Calculated properties

Crystal	Symmetry	Case	Method	a-axis lattice thermal conductivity of a single 100 nm grain [W m⁻¹ K⁻¹]	Phonon thermal conductivity in the b direction inside one 100 nm grain [W m⁻¹ K⁻¹]	Lattice contribution to the thermal conductivity along c within one grain of size 100 nm [W m⁻¹ K⁻¹]
Ac2O3 (actinium oxide)	P-3m1, #164	at a temperature of 300 K	r²SCAN	3.0	3.0	2.6
YIn(AsO4)2	I-4m2	at 300 K	r²SCAN	3.8	3.8	5.0
BaCuCrSe3 (barium copper chromium selenide)	P21/m, #11	at a temperature of 600 K	r²SCAN	0.62	1.3	0.73
MgCd3O4 (magnesium cadmium oxide)	Cmmm, #65	at a temperature of 300 K	r²SCAN	3.2	2.9	3.4
PaOI2	R3m, #160	at a temperature of 600 K	r2SCAN+rVV10	3.4	3.4	0.34
BaAl4O7	C2/c	at 600 K	r²SCAN	2.4	2.7	4.3
TiTa2O6 (titanium tantalum oxide)	P42/mnm, #136	at a temperature of 300 K	r2SCAN+U	5.8	5.8	4.2
LaTaO4	C2/c	at 300 K	r²SCAN	3.2	2.4	3.4